Computed values

HfO2 in the antipolar Pbca structure, dual-substituted on the cation sublattice with 6.25% Al and 6.25% Ta, epitaxially strained to the (001) plane of the polar phase at -2% biaxial strain, in its own lowest-energy orientation, single Hf28Al2Ta2O64 SQS; PBEsol (remark: not checked against measurements); shortest edge of the pseudocubic cell 4.881 Å; middle edge of the pseudocubic cell 5.125 Å; longest edge of the pseudocubic cell 5.189 Å
AlH(CH3)F adsorbate on the Al/Ru-terminated RuAl(110) facet; optB88-vdW//rev-vdW-DF2 (remark: the same calculation in rev-vdW-DF2 missed its lab check on binding energies; some starts fell apart, so it may be short-lived); harmonic free energy of adsorption at 10 Pa (200 °C) -1.40 eV; harmonic free energy of adsorption at 10 Pa (300 °C) -1.14 eV; harmonic free energy of adsorption at 10 Pa (400 °C) -0.88 eV
alpha-alumina in R-3c, #167, Ag(Al), charge +1, spin 1/2, about C1 symmetry, nucleus: O with 3 Al at 1.87 to 1.99 Å and 1 Ag at 1.97 Å, 1.97 Å from the atom with the most spin, mean of 2 alike; HSE06; isotropic ¹⁷O hyperfine coupling a -15.2 MHz; axial ¹⁷O hyperfine coupling b (A∥ = a + 2b) -8.63 MHz; quadrupole coupling eQVzz/h of ¹⁷O -6.99 MHz; field-gradient asymmetry η 0.45; net spin on the atom (in its Voronoi cell) 0.044 electrons; net s spin on the atom (in its PAW sphere) 0.002 electrons
[WF5(OH)]⁻(aq), six-coordinate octahedral, total spin 1/2; B3LYP-D4/C-PCM with 12 explicit outer waters (remark: a species often fell apart among outer waters); mean bond length from W to F 1.932 Å; mean bond length from W to hydroxide 1.906 Å; number of hydrogen bonds donated to the outer waters 1; number of hydrogen bonds accepted from the outer waters 6
layer of atomic nitrogen on the (110) surface of tungsten, 10.5 N atoms per nm²; RPBE on rescaled rev-vdW-DF2 geometries (remark: the same calculation in rev-vdW-DF2 missed its lab check on pure metals); mean adsorption energy per N atom (N taken from gaseous NH3 minus 3/2 H2, negative if exothermic) -0.28 eV
amorphous Ga-Zn oxide (Ga:Zn = 5:1), Ga atom (bonded to 4 O; 3.25 Å from the defect) at interstitial H (charge -1; as a hydroxyl; nearest metals Ga at 2.5 Å, Zn at 2.6 Å, Ga at 2.7 Å, Zn at 2.8 Å and Ga at 3.0 Å); HSE06 on r2SCAN geometries (remark: such values missed their lab check; a learned potential made the glass; metals trap two of the electrons); quadrupole coupling C_Q of ⁷¹Ga 13.3 MHz
rhombohedral yttrium oxyfluoride in R-3m, #166, Au(i); r2SCAN; distance from the Au atom to its nearest neighbour, O (charge +4) 2.05 Å; distance from the Au atom to its nearest neighbour, O (charge +3) 2.05 Å; distance from the Au atom to its nearest neighbour, O (charge +1) 2.07 Å
Sc in place of one Ti atom 4.7 Å below the Si-terminated C54-TiSi2(111) surface, axes a < b < c; rev-vdW-DF2 (remark: this method missed its lab check on pure metals; the clean surface is partly reconstructed); substitution energy (Sc taken from solid Sc, Ti returned to solid Ti) 0.62 eV